DFT results

With HSE06 hybrid DFT, we obtain for interstitial W ($\mathrm{W_{i}}$) in ordered AlSb$_{0.125}$As$_{0.875}$ (space group F$\bar{4}$3m, no. 216) (atomically ordered alloy) a distance from the W atom to its nearest neighbour, Al (charge +2) of 2.63 Å, a distance from the W atom to its nearest neighbour, Al (charge +1) of 2.57 Å and a distance from the W atom to its nearest neighbour, Al (charge 0) of 2.57 Å.